Simulation summary

BaRuPoO6 in P312 by r2SCAN => quadrupole coupling size (Ru) 4.61 MHz, highest NQR line (Ru) 1.38 MHz, field gradient Vzz (Po) 13.8 ×10²¹ V/m², field gradient's asymmetry (Po) 0.00, field gradient Vzz (O) -7.78 ×10²¹ V/m², field gradient's asymmetry (O) 0.85
TiPdAg in P4/nmm by r2SCAN => quadrupole coupling size (Pd) 150 MHz, highest NQR line (Pd) 45.1 MHz, field gradient Vzz (Ag) 0.37 ×10²¹ V/m², field gradient's asymmetry (Ag) 0.00
RbKTl2Br4 in P2/m by r²SCAN+rVV10 => quadrupole coupling size (K) 0.271 MHz, highest NQR line (K) 0.150 MHz
hexagonal ZrNiP in P6₃/mmc by r2SCAN => quadrupole coupling size (Ni) 0.545 MHz, highest NQR line (Ni) 0.273 MHz, field gradient Vzz (P) 1.31 ×10²¹ V/m², field gradient's asymmetry (P) 0.00
monoclinic CsKGeSe₂S in C2/m by r²SCAN+rVV10 => quadrupole coupling size (K) 1.23 MHz, highest NQR line (K) 0.650 MHz, field gradient Vzz (Ge) -8.92 ×10²¹ V/m², field gradient's asymmetry (Ge) 0.79, quadrupole coupling size (Ge) 42.3 MHz, highest NQR line (Ge) 6.68 MHz
CrHf3Te8 in R-3m by r²SCAN+rVV10 => quadrupole coupling size (Hf) 800 MHz, highest NQR line (Hf) 169 MHz
BaPdGa in C2/m by r2SCAN => quadrupole coupling size (Pd) 163 MHz, highest NQR line (Pd) 48.5 MHz, field gradient Vzz (Ga) 8.40 ×10²¹ V/m², field gradient's asymmetry (Ga) 0.73, quadrupole coupling size (Ga) 34.8 MHz, highest NQR line (Ga) 18.8 MHz
trigonal RbNaNpCl₆ in P3̄1c by r²SCAN+U => quadrupole coupling size (Na) 0.330 MHz, highest NQR line (Na) 0.165 MHz, field gradient Vzz (Cl) 4.99 ×10²¹ V/m², field gradient's asymmetry (Cl) 0.40, quadrupole coupling size (Cl) 9.86 MHz, highest NQR line (Cl) 5.06 MHz